First-principles data

cubic Sc2O3, O vacancy (V_O), charge +2, atom: Sc with 5 O at 1.96 to 2.09 Å, 2.3 Å from the defect
functional: r2SCAN ΔSCF
remark: such values missed their lab check, which had only other elements
Sc 2p XPS chemical shift vs. the equivalent site in the defect-free crystal: 0.41 eV
Sc 2p XPS chemical shift vs. the mean of all scandium sites in the defect-free crystal: 0.49 eV
initial-state contribution to the Sc 2p core-level shift relative to the same site in the perfect crystal: 0.45 eV
final-state relaxation contribution to the Sc 2p BE shift from the perfect-lattice value at the same site: -0.04 eV